cubic Mg6 O8 Si1(100) slab [Fm-3m, cubic], outermost layer O, subsurface Mg4O2, from the bulk band edges by DFT (r2SCAN) → electron affinity -0.04 eV
monoclinic strontium cobalt tungstate(001) slab, outermost layer half a plane of Sr, subsurface O, from the bulk band edges by r2SCAN+U → electron affinity 0.92 eV
tetragonal Cu2 In1 O4(101) slab [I4_1/a, tetragonal], outermost layer O, subsurface O and 3 Cu, from the bulk band edges by hybrid DFT (HSE06) → electron affinity 6.52 eV
BaCa(CO3)2 [P321], (10-10) surface, ending in O over O and Ca, from the bulk band edges by DFT (r2SCAN) → electron affinity 1.77 eV
monoclinic O13 Sr2 Ti6(20-1) slab [C2/m, monoclinic], outermost layer O, subsurface O and Sr, from the bulk band edges by r2SCAN+U → electron affinity 2.80 eV
orthorhombic Mg2 N3 Ta1(010) slab [Cmc2_1, orthorhombic], outermost layer Mg2 N3 Ta1, subsurface Mg2 N3 Ta1, from the bulk band edges by DFT (r2SCAN) → electron affinity 1.16 eV
1T-TiS2 [P-3m1], (0001) surface, ending in S over Ti, from the bulk band edges by hybrid DFT (HSE06) → electron affinity 5.67 eV
tetragonal ordered CuIn0.5Ga0.5Te2(101) slab [I-4, tetragonal], outermost layer Cu, subsurface Te, from the bulk band edges by r2SCAN+rVV10 → electron affinity 4.14 eV
rock-salt neodymium mononitride(210) slab, outermost layer half a plane of NdN, subsurface NdN, from the bulk band edges by DFT (r2SCAN) (remark: 4f levels left out) → electron affinity 2.89 eV
orthorhombic Au1 S4 V2(031) slab [Imm2, orthorhombic], outermost layer S, subsurface Au, S and V, from the bulk band edges by DFT (r2SCAN) → electron affinity 5.38 eV
rhombohedral ordered Mg0.5Zn0.5O(10-17) slab [R-3m, rhombohedral], outermost layer half a plane of Zn, subsurface O, from the bulk band edges by DFT (r2SCAN) → electron affinity 1.96 eV
tarapacaite (potassium chromate(VI)), (010) facet, outermost layer O, subsurface K2CrO2, from the bulk band edges by DFT (r2SCAN) → electron affinity 3.51 eV